ordered Si0.5Ge0.5 (C2/c)
functional: LDA
density of states within about 0.4 eV of the Fermi energy: 0.172 states/eV per atom

RuAl (ruthenium monoaluminide) (R-3m), neutral ruthenium antisite on the aluminum site, (111)-oriented, in-plane biaxial strain of +1%, supercell size 32 atoms
functional: revPBE
density of states within about 0.4 eV of the Fermi energy: 0.827 states/eV per atom

WRu3O8 (P2/m)
functional: PBEsol
density of states within about 0.4 eV of the Fermi energy: 0.639 states/eV per atom

Bi1 Cd1 Sb1 Sn1 (R3m), aluminum incorporated on the cadmium sublattice, x_Al = 25%
functional: r2SCAN
density of states within about 0.4 eV of the Fermi energy: 0.182 states/eV per atom

Ge3 Si2 Sn1 (P3m1), neutral germanium antisite on the silicon site (site 1 of 2), 24-site supercell
functional: PBEsol
density of states within about 0.4 eV of the Fermi energy: 0.092 states/eV per atom

Mg10InAs (Amm2), neutral As-on-Mg antisite (site 3 of 7), 36-atom cell
functional: PBEsol
density of states within about 0.4 eV of the Fermi energy: 0.411 states/eV per atom

rock-salt TaC (Fm-3m), O substituting for C, 1 in 16
functional: PBEsol
density of states within about 0.4 eV of the Fermi energy: 0.297 states/eV per atom

Cr2 Mo1 Si1 (Ama2)
functional: PBE
density of states within about 0.4 eV of the Fermi energy: 0.688 states/eV per atom
E_mix (ref. Cr3Si and Mo3Si, both Pm-3n): 49.95 meV/atom

Na2 O4 Ta1 Zn1 (P-6m2), nitrogen incorporated on the oxygen sublattice (next to 3 Ta), x_N = 25%
functional: TPSS
remark: doubtful: the average over energy may be far from the value at the Fermi level itself, and can even change the other way
density of states within about 0.4 eV of the Fermi energy: 0.057 states/eV per atom

C1 N1 Ti1 Zr1 (R3m), boron incorporated on the nitrogen sublattice (next to 6 Ti), x_B = 12.5%
functional: rev-vdW-DF2
density of states within about 0.4 eV of the Fermi energy: 0.290 states/eV per atom

In3NAs2 (P3m1), Ge substituting for As (site 1 of 2), 25% Ge
functional: LDA
density of states within about 0.4 eV of the Fermi energy: 0.206 states/eV per atom

Mo1 N3 Nb2 (P-6m2)
functional: PBEsol
density of states within about 0.4 eV of the Fermi energy: 0.313 states/eV per atom

Co3 Ni1 Si8 (I4/mmm), neutral interstitial oxygen, 24-site supercell
functional: r2SCAN
density of states within about 0.4 eV of the Fermi energy: 0.221 states/eV per atom

Mo1 N6 W5 (Pmm2), neutral tungsten monovacancy (site 3 of 3), 24-site supercell
functional: PBE
remark: doubtful: the average over energy may be far from the value at the Fermi level itself, and can even change the other way
density of states within about 0.4 eV of the Fermi energy: 0.460 states/eV per atom

NbW2S6 (Cm)
functional: rSCAN
remark: doubtful
density of states within about 0.4 eV of the Fermi energy: 0.307 states/eV per atom

S4 Sn1 Ta1 (P2/m)
functional: PBE+D3(BJ)
density of states within about 0.4 eV of the Fermi energy: 0.316 states/eV per atom

Bi2 Se1 (P-3m1)
functional: PBEsol
remark: doubtful
density of states within about 0.4 eV of the Fermi energy: 0.454 states/eV per atom

N3 Ti2 Zr1 (Immm), manganese incorporated on the titanium sublattice, x_Mn = 25%
functional: LDA
density of states within about 0.4 eV of the Fermi energy: 0.433 states/eV per atom
degree of spin polarisation around EF: 16.80 %
cell spin magnetic moment: 4.405 μB
highest spin moment of any atom: 4.095 μB

As1 P1 Pd2 Sr1 (P4mm), potassium incorporated on the strontium sublattice, x_K = 25%
functional: PBEsol
density of states within about 0.4 eV of the Fermi energy: 0.415 states/eV per atom

C16 Zr2Rh
functional: LDA
density of states within about 0.4 eV of the Fermi energy: 1.255 states/eV per atom

Ca1 Pd5 (P6/mmm), at a (0001) biaxial strain of +1.6%
functional: PBE
density of states within about 0.4 eV of the Fermi energy: 0.833 states/eV per atom

Sn2CGe (P3m1), Sb substituting for Ge, 1 in 9
functional: r2SCAN
density of states within about 0.4 eV of the Fermi energy: 0.227 states/eV per atom

Ni1 Pd1 Si2 (Pmn2_1)
functional: PBEsol
density of states within about 0.4 eV of the Fermi energy: 0.284 states/eV per atom

Mo3 Re1 S8 (Pmm2), neutral sulfur monovacancy (site 4 of 4), 24-site supercell
functional: r²SCAN+D3(BJ)
density of states within about 0.4 eV of the Fermi energy: 0.189 states/eV per atom

A15 Zr3Au (Pm-3n)
functional: LDA
density of states within about 0.4 eV of the Fermi energy: 1.010 states/eV per atom

C2 Mo1 Si1 (R3m), nitrogen incorporated on the carbon sublattice (3-fold site), site fraction 1/14
functional: PBE
remark: doubtful: the average over energy may be far from the value at the Fermi level itself, and can even change the other way
density of states within about 0.4 eV of the Fermi energy: 0.521 states/eV per atom

Co3 Ni2 Pt3 (R3m), copper incorporated on the platinum sublattice (next to 3 Ni and 9 Pt), x_Cu = 16.7%
functional: PBE
density of states within about 0.4 eV of the Fermi energy: 1.208 states/eV per atom
degree of spin polarisation around EF: -61.37 %
cell spin magnetic moment: 14.71 μB
highest spin moment of any atom: 1.988 μB

ThSc3As4 (Pm-3m), neutral As vacancy (next to 4 Sc and 2 Th), 32-atom cell
functional: LDA
density of states within about 0.4 eV of the Fermi energy: 0.403 states/eV per atom

Hf6NiSb2 (P31m)
functional: r2SCAN
density of states within about 0.4 eV of the Fermi energy: 0.567 states/eV per atom

C7 Ta5 Zr2 (P-1), neutral zirconium antisite on the tantalum site (site 3 of 3), 28-site supercell
functional: PBEsol
density of states within about 0.4 eV of the Fermi energy: 0.287 states/eV per atom

Ag1 Ge1 Hf1 (I4/mmm), neutral hafnium interstitial, 30-site supercell
functional: PBEsol
density of states within about 0.4 eV of the Fermi energy: 0.360 states/eV per atom

ordered HfTa0.5Nb0.5C2 (P2/m), neutral tantalum monovacancy, 32-site supercell
functional: PBE
density of states within about 0.4 eV of the Fermi energy: 0.245 states/eV per atom